DFT results

compound  space group  case  method  remark  result
the gas-phase reaction SnCl3(OMe) → SnCl3 + OMe  -  -  r²SCAN-D4//PBE0-D3(BJ)  not checked against measurements  bond dissociation energy at 298 K (as an enthalpy) 271.9 kJ/mol
TiO₂(101) (anatase, initially bare) after HCl adsorption to a surface coverage of 1.7 per square nanometer  -  1.16 nm² supercell  r²SCAN+rVV10  -  mean Bader charge before modification of surface O bonded to 1 H of the added atoms -1.04 e; mean Bader charge of surface O bonded to 1 added H, after modification -1.23 e; d_bb(O–Ti), mean over intact back bonds, before modification, surface O bonded to 1 added H 1.829 Å; mean O–Ti back-bond length after modification, intact back bonds of surface O bonded to 1 added H 1.990 Å
germanium  -  pair made of a lattice vacancy and a fluorine interstitial (V_Ge–Fᵢ), using measured cell parameters, net charge +1  r²SCAN  -  q_Bader(Ge) for one atom 2.3 Å from the defect center 0.52 e; q_Bader(Ge) for one atom 2.5 Å from the defect center 0.17 e; Ge Bader charge (mean of 2 atoms, 2.6 Å from defect centre) 0.07 e; Ge Bader charge (mean of 2 atoms, 3.7 Å from defect centre) -0.01 e; Ge Bader charge (mean of 4 atoms, 3.8 Å from defect centre) 0.00 e; q_Bader(Ge) for one atom 3.9 Å from the defect center 0.02 e
Ge(GeH₃)(SiH₃)(OH)-GeH₃/F⁻ etch reaction (SiGe cluster model, Ge-Ge bond breaking, aqueous)  -  3 additional explicit water molecules, 1 M etchant, direct pathway without adduct formation  r²SCAN-D4/SMD//B3LYP-D4  this method missed its lab check; the vibrations don't confirm a saddle  Gibbs energy at 25 °C of transition state 1 (Ge–F formation with Ge–Ge scission) with respect to the infinitely separated reactants 120.0 kJ/mol
gas-phase reaction SiPh(OMe)3 + HF → SiPhF(OMe)2 + MeOH  -  -  CCSD(T)//PBE0-D3(BJ)  not checked against measurements  ΔH(298 K) of reaction -36.0 kJ/mol
low-density amorphous structure of InGaZnO₄ at 5.53 grams per cubic centimetre  -  O atom (bonded to 1 In, 1 Ga and 1 Zn; to 1 Ga and 2 Zn without the defect; 3.98 Å from the defect) at interstitial H (charge +1; as a hydroxyl; nearest metals In at 2.6 Å, In at 2.6 Å, In at 2.7 Å, Ga at 2.8 Å and Ga at 2.8 Å)  r²SCAN  such values missed their lab check; a learned potential made the glass; includes a lasting rearrangement of the glass  NQCC C_Q for ¹⁷O 5.41 MHz; quadrupolar asymmetry 0.73
CaZn2Al2  I4/mmm  -  LAK  not checked against measurements  combined area of the spin-up and spin-down Fermi surfaces 26.0 Å⁻²; Fermi velocity averaged over the Fermi surface 9.93 ×10⁵ m/s; N(E_F) 0.327 states/(eV atom)
Ir(111) slab with a p(2×2) array of O adatoms in threefold fcc positions (¼ monolayer)  -  N atom (in H4NSi3; bonded to 3 Si, and to Ir of the surface) of reacted trisilylamine (split into H4NSi3 (on Ir and O) and 5 × H (on Ir)), 0.98 nm⁻² coverage  r²SCAN on r²SCAN+rVV10 geometries  other products may be lower  net Bader charge of the nitrogen atom in the ground state -2.08 e; Bader charge of N with the core hole (hole charge included) -1.68 e; ΔN_Bader of the adsorbate (core-hole state minus ground state, overestimates charge transfer) 0.88
an isolated pair of neutral Pd and Sb atoms  -  lowest electronic state found, spin-unrestricted  scalar-relativistic r²SCAN  -  net unpaired electron count at an internuclear distance of 0.35 Å 3; net unpaired electron count at an internuclear distance of 0.4 Å 3; net unpaired electron count at an internuclear distance of 0.45 Å 1; net unpaired electron count at an internuclear distance of 0.6 Å 1; net unpaired electron count at an internuclear distance of 0.8 Å 1; net unpaired electron count at an internuclear distance of 0.9 Å 1
nitrogen substituting for oxygen in amorphous indium gallium oxide with In:Ga = 1:2  -  O site with d(O–Ga) = 1.82 Å and d(O–In) = 2.10, 2.21 Å in the defect-free cell  HSE06  a learned potential made the glass; not checked against measurements, and a related check on crystals missed; one site in one model  (+/-) thermodynamic transition level above the valence band edge 1.60 eV
OH-terminated α-Al₂O₃(0001) with a bridging-OH coverage of 15.3 per nm²  -  reaction O-H* + O-SiH2Cl* → (O)2SiH2* + HCl (later ligand exchange; following O-H* + SiH2Cl2 → O-SiH2Cl* + HCl; the grafted Si is bonded to one O of the surface), 1.37 nm² supercell  r²SCAN+rVV10  not checked against measurements  overall reaction energy, products separated 0.82 eV; reaction energy with products still adsorbed 0.45 eV; product desorption energy 0.37 eV
ruthenium monosilicide  No. 221  interstitial hydrogen (Hᵢ) diffusion, rate-limiting transition state for 3D diffusion, H with 3 Ru and 2 Si neighbors  r²SCAN  -  shortest hydrogen-ruthenium distance 1.68 Å; shortest hydrogen-silicon distance 1.74 Å; H offset from the nearest ideal Si position 1.53 Å; H hop length 1.09 Å